crystal, symmetry, method, remark, mixing energy relative to Ti4Ir3 and Ti4Ru3 in the R-3 structure [meV atom⁻¹]
triclinic Ti4Ru2Ir, "P-1, triclinic", r2SCAN+SOC, doubtful: it includes the strain energy of another functional's geometry, -40.34